Task: estimate the HISS result for a neutral zirconium vacancy defect in ZrTiFe2 [P4/mmm, No. 123] (32 atoms per supercell) (remark: doubtful: the average over energy may be far from the value at the Fermi level itself, and can even change the other way).
Answer: density of states within about 0.4 eV of the Fermi level 0.259 states/eV per atom